{"formula": "AgInSn", "sg": "Cm, monoclinic", "xc": "r²SCAN+rVV10", "remark": "doubtful", "average DOS within approximately ±0.2 eV of the Fermi level [states/eV per atom]": 0.327}
{"formula": "ReSSe", "sg": "P-3m1, trigonal", "xc": "DFT-LDA", "average DOS within approximately ±0.2 eV of the Fermi level [states/eV per atom]": 0.627}